Calculated properties

## Mg2Ge3O8, slab cut parallel to the (100) plane, around 10 Å in thickness, indices relative to the ordered structure's axes, outermost Mg exchanged for Zn
PBEsol results
ionization potential: 6.84 eV

## Ga2Al2Sb3As [Pm]
PET-OMAD-S (machine-learned potential) results
average volume per atom: 27.2 Å^3/atom

## SnGe2 [P-3m1], Bi substituting for Sn, 1 in 8
PBE results
average DOS within approximately ±0.4 eV of the Fermi level: 0.210 states/eV per atom

## Al4As2SbP [R3m], neutral As-on-Al antisite (next to 1 As and 3 Sb), 32-atom cell
PBEsol results
remark: doubtful
total magnetization of the cell: 0.204 μB
maximum spin magnetic moment on a single atom: 0.061 μB

## trigonal MoNbN2 [P3m1]
PBE results
unit-cell parameter a: 2.901 Å
unit cell dimension c: 11.52 Å
calculated density: 8.576 g/cm3
mean nearest-neighbor separation: 2.186 Å
shortest nearest-neighbor distance: 2.152 Å

## orthorhombic ordered GaP0.5Sb0.5 [Pmn2_1]
PBE results
average volume per atom: 25.1 Å^3/atom

## K2NiF4-type CdCs2Cl4, (100) surface, film 13.4 angstroms in thickness
PW91 results
remark: doubtful: it includes the strain energy of another functional's geometry
surface energy γ: 0.15 J/m2

## trigonal Ga3InTe2S2 [P3m1], neutral interstitial H, 32-site supercell
r2SCAN+D3(BJ) results
max. displacement of host atoms: 0.649 Å